r²SCAN+rVV10 run on HfO2 (amorphous, bare surface), reaction [C4H9S]* + Ru(tmm)(CO)3 → [C4H9S]Ru(tmm)(CO)2* + CO (Ru(tmm)(CO)3 = tricarbonyl(trimethylenemethane)ruthenium) at a full inhibitor layer of butanethiol (bound by BuSH → C4H9S* + H*; 0.8 per nm²), 1.19 nm² surface unit cell (remark: an unconfirmed saddle; one patch of a glass that a learned potential made) finished: Bader charge of the reacting S atom at the transition state = -0.56 e, Bader charge of the reacting Ru atom at the transition state = 0.89 e, Bader charge of the reacting C atom at the transition state = 1.13 e
r²SCAN+rVV10 run on clean W(110), reaction C8H17S* + H2O → OctSH + OH* at a full inhibitor layer of 1-octanethiol (bound by OctSH → C8H17S* + ½ H2; 6.1 per nm²), 1.48 nm² surface unit cell finished: Bader charge of the reacting S atom at the transition state = -0.46 e, Bader charge of the reacting O atom at the transition state = -1.22 e, Bader charge of the reacting H atom at the transition state = 0.38 e